[rev-vdW-DF2//r2SCAN+rVV10] OH-terminated amorphous SiO2 (4.1 OH nm⁻²), bis(ethylcyclopentadienyl)ruthenium adsorbed on a full inhibitor layer of (diethylamino)trimethylsilane (bound by SiMe3(NEt2) + H* → SiC3H9* + C4H11N; 2.8 per nm²), 1.45 nm² cell (remark: not checked against measurements; one patch of a glass that a learned potential made; the slab has a lower form): molecular adsorption energy, E(surface + molecule) − E(surface) − E(molecule) = -0.53 eV
[r2SCAN+rVV10] polar orthorhombic HfO2 with Ce substituting for 18.8% of the cations, stress-free, one quasi-random Hf26Ce6O64 cell, uniform polarization reversal with oxygen crossing the cation planes, through Pbcm (remark: this method missed its lab check; real films switch at far lower fields): intrinsic coercive field from the maximum slope of the switching path, forward = 15.2 MV/cm, homogeneous-switching coercive field from the path's steepest slope, backward = 14.6 MV/cm
[PBEsol + Boltzmann transport with a constant relaxation time] K2SnBi (Pbcm), r2SCAN structure, axes c < a < b (remark: the same calculation in r2SCAN missed its lab check on Hall coefficients for a constant mean free path; without dispersion, so weakly bound layers or chains may lie too far apart; a component's sign depends on the scattering that is assumed; so anisotropic that a polycrystal's value can lie far from the mean): low-field Hall coefficient R0 for H ∥ a at T = 295 K = -11.9 ×10⁻¹⁰ m³/C, initial slope dρ_H/dB of the ordinary Hall resistivity for B ∥ b at 295 K (negative if electron-like) = 17.8 ×10⁻¹⁰ m³/C, initial slope dρ_H/dB of the ordinary Hall resistivity at 295 K for B ∥ c (negative if electron-like) = -156 ×10⁻¹⁰ m³/C, directional mean of the ordinary Hall coefficient for ωcτ ≪ 1 at 295 K (RH < 0 for electrons) = -50.0 ×10⁻¹⁰ m³/C
[HSE06 hybrid DFT] O vacancy near an interface of the HfO2/SiO2/Si(110) stack, 2.9 Å into the amorphous HfO2 from interface 2, the first interface of SiO2 with HfO2, at a site bonded to 4 Hf (remark: one site in one model; one charge is only metastable; the defect moves or rebonds away from this site; a nearby site is lower; a lower state of another sort isn't counted; a lower structure may be missing; this method missed its lab check; includes rebonding): total mass-weighted displacement, +2/+1 = 29.7 amu^½ Å
[HSE06 hybrid DFT] cubic diamond (C), substitutional technetium impurity (TcC), in its lowest form at each charge: relaxation volume at charge -1, Fermi level at the top of the valence band = 13.1 Å^3, relaxation volume in charge state -1 with the Fermi level at the conduction band minimum = 12.3 Å^3, gradient of formation energy against tensile biaxial strain, (001) plane, charge -1, p-type limit (EF at VBM) = -678 meV/%, slope of defect formation energy vs. tensile strain, uniaxial stress along [110], charge -1, Fermi level at the valence band edge = -336 meV/%
[HSE06 hybrid DFT] rutile SnO2 (P42/mnm), N on O's site, charge 0, spin 1/2, about C2v symmetry, nucleus: Sn with 6 O at 2.04 to 2.07 Å, 4.7 Å from the atom with the most spin (remark: the isotropic part lacks core polarization): isotropic component of the tin-119 hyperfine tensor = 22.8 MHz, axial component b of the tin-119 hyperfine tensor (A∥ = A_iso + 2b) = 0.62 MHz
[rev-vdW-DF2] reaction Ru(MeCp)2* + H* → Ru(MeCp)* + MeCpH* on Ru(0001), MeCpH: 1-methylcyclopentadiene (remark: this method missed its lab check; the path may rise further; only an estimate, as no saddle converged): Ea relative to separately adsorbed reactants = 1.42 eV
[scalar-relativistic r2SCAN] He + Sr system (two neutral atoms in free space), lowest electronic state found, spin-unrestricted: net number of unpaired electrons at 0.7 Å = 0.00, net number of unpaired electrons at 0.8 Å = 0.00, net number of unpaired electrons at 0.9 Å = 0.00, net number of unpaired electrons at 1 Å = 0.00, net number of unpaired electrons at 1.1 Å = 0.00, net number of unpaired electrons at 1.2 Å = 0.00
[harmonic transition-state theory on rev-vdW-DF2] surface reaction CH3CHC(O)CHCHCHCH(ads) + O(ads) → CH3CHC(O)CHCHCHC(ads) + OH(ads) on Rh(111) (remark: this method missed its lab check on barriers): log₁₀(k1/s⁻¹), forward step, per site with θ = 1 for each adsorbed reactant, T = 200 °C = 1.2, log₁₀(k1/s⁻¹), forward step, per site with θ = 1 for each adsorbed reactant, T = 300 °C = 3.4, log₁₀(k1/s⁻¹), forward step, per site with θ = 1 for each adsorbed reactant, T = 400 °C = 4.9, log10 of the backward rate constant in site⁻¹ s⁻¹ at 300 °C and unit coverages = 4.4
[rev-vdW-DF2//r2SCAN+rVV10] clean (111) surface of bixbyite In2O3, reaction In(tfac)* + Htfac(g) → In(tfac)2* + H* (on O) (tfac = trifluoroacetylacetonate) at a top In atom (originally bonded to 5 O), 1.78 nm² cell (remark: not checked against measurements; a state may be metastable): reaction energy of ligand uptake = -1.07 eV
[HSE06 on r2SCAN geometries] SiC (P63mc), Ti on Si's site at the Si core of the Frank partial of vacancy type, 4H polytype, Burgers vector 1/4[0001], line along ⟨11-20⟩, fault plane (0001), lowest core structure found, one defect per 12.3 Å of line (remark: the same calculation in r2SCAN missed its lab check in Si; the clean core has a lower form, which was corrected for): Eb to the dislocation (Eb > 0 attractive), EF − E_VBM = 0.59 eV = 1.53 eV, Eb to the dislocation (Eb > 0 attractive), EF − E_VBM = 2.27 eV = 1.10 eV
[PBE0-D3(BJ)//ωB97X-D3(BJ)] reactant-complex minimum on the gas-phase potential energy surface for the silylation CuCl + SiH4 → Cu(SiH3) + HCl, singlet (remark: not checked against measurements): H_rel (298 K, separated reactants as zero) = -95.1 kJ mol⁻¹
[RPBE ΔSCF on r2SCAN+rVV10 geometries] clean TiN(100), surface N atom (bonded to 5 Ti, and to C of the adsorbate; 0.4 Å above the adsorbate-free surface's top heavy atom) beside intact adsorbed tBuCOOH, coverage 0.86 per nm² (remark: its lab check passed, but had no case like this; at best metastable, as a reacted form is lower): BE(N 1s) relative to the Fermi edge with single-line experimental calibration = 397.39 eV, N 1s BE shift from the substrate signal = 0.17 eV
[rev-vdW-DF2//PBE0-D3(BJ)] gas-phase reaction CHCCHCHCHO → CHCHCCH + HCO (remark: not checked against measurements): 298 K enthalpy of reaction = 411.9 kJ mol⁻¹
[rev-vdW-DF2//PBE0-D3(BJ)] the gas-phase reaction Al(CH3CH(CH2)CH3)2(CH2CHCH2) → Al(CH3CH(CH2)CH3)(CH2CHCH2)(CH3) + CH3CHCH2 (remark: the same calculation in ωB97M-V missed its lab check on main-group barriers; a bond opens before this saddle, over an unknown barrier): enthalpy of activation at 298 K for a single step = 133.1 kJ mol⁻¹
[r2SCAN+rVV10] Ti-doped tetragonal HfO2 (P42/nmc) with 9.38% of the cation sites substituted, stress-free, one quasi-random Hf29Ti3O64 cell (remark: the tetragonal cell is distorted, and is tetragonal only on average; the cell is held, and may deform if free): effective polar vibrational mode frequency = 199 cm⁻¹
[r2SCAN molecular dynamics] uncovered W(100) substrate, one impact of a neutral 15 eV He atom, incident along the normal, on a line that passes 1.27 Å from W at the top and 1.01 Å from W 1.5 Å below the top, slab at 0 K (remark: one trajectory, not a mean): maximum depth d_max of He below the topmost host atom (negative above it) = 0.41 Å, smallest projectile–W internuclear distance during the collision = 1.16 Å, largest kinetic energy acquired by a recoiling W atom of the target = 0.90 eV
[scalar-relativistic r2SCAN] S + Hg system (two neutral atoms in free space), lowest electronic state found, relative to the separate atoms (remark: not checked against measurements): E_int at R = 0.3 Å = 7521.4 eV, E_int at R = 0.35 Å = 5068.4 eV, E_int at R = 0.4 Å = 3526.3 eV, E_int at R = 0.45 Å = 2504.6 eV, E_int at R = 0.5 Å = 1818.5 eV, E_int at R = 0.6 Å = 1024.3 eV
[rev-vdW-DF2] subsurface F_i beneath Al/Sc-terminated Al3Sc(111), the most weakly bound atom of an adsorbed layer of 10.3 F atoms/nm² (9 per cell), with the others left on the surface, most stable site 2.15 to 4.3 Å deep: F vibrational frequency (lowest of three modes, frozen lattice) = 259 cm⁻¹, wavenumber ν̃ of the second highest of three localised fluorine vibrations in a static lattice = 266 cm⁻¹, largest of the three fluorine vibration frequencies in the rigid-lattice approximation = 277 cm⁻¹
[ωB97X-D3(BJ)] gas-phase abstraction Co(tmeda)Cl2 + H → Co(CH3N(CH2)CH2CH2N(CH3)CH3)Cl2 + H2, tmeda: tetramethylethylenediamine: newly formed H–H bond length in the second product = 0.76 Å, Mayer bond order (MBO) of the H–H bond formed in the second product = 1.00
[PBE0-D3(BJ) on r2SCAN+rVV10 geometries] organosilica glass (SiCOH) with equimolar CH3 and Si (model composition Si22C22O33H66), reaction Si-CH3 + HCl → Si-Cl + CH4 of one molecule with one Si-CH3 bond, at one 1.84 Å bond picked as typical, with the attacked Si bonded to 3 O and 1 C, and the leaving C to 3 H and 1 Si at angles of 111°, 111° and 111° to the bond (remark: barely checked against measurements; the glass is a bond-switching model; probably about 0.2 eV too low, to judge by coupled cluster on molecules): energy of the activated complex relative to the free gas and the bare glass = 1.69 eV, activation energy relative to the molecule's lowest-energy state next to the bond = 2.17 eV
[r2SCAN+rVV10] 2×1-reconstructed Si(001) with rebonded SB steps, otherwise H-terminated, reaction C2H2(g) → C2H2* (addition to dangling bonds; one C atom bonds to each site) at two neighbouring rebonded atoms at a step's foot (bare Si and bare Si), 4.73 nm² cell (remark: this method missed its lab check on barriers; a barrierless path may exist): activation barrier from the adsorbed state = 0.06 eV, transition state energy with respect to the isolated reactants = -0.97 eV, reverse reaction barrier = 2.37 eV, energetic span δE, max(Ej − Ei) with state j after state i = 0.06 eV
[rev-vdW-DF2//r2SCAN+rVV10] otherwise H-covered 4H-SiC(0001) with bilayer steps, reaction Cl* → Cl(g) (desorption of a radical) at a surface C atom at a step's edge, a neighbouring C bears H, 2.62 nm² cell (remark: not checked against measurements): desorption energy (E_des) = 3.31 eV
[HSE06 hybrid DFT] SiO2/Si0.75Ge0.25(001) strained to Si, O atom (bonded to 2 Si at 1.59 to 1.74 Å with an angle of 125°; 3.4 Å from the defect's centre; 1.4 Å into the amorphous SiO2 from the interface) at an O vacancy with added F (charge -1; 3.8 Å into the amorphous SiO2 from the interface) in a stack (remark: one small model of the interface; the alloy is an ordered stand-in): net charge on O from ground-state IAO population analysis = -0.91 e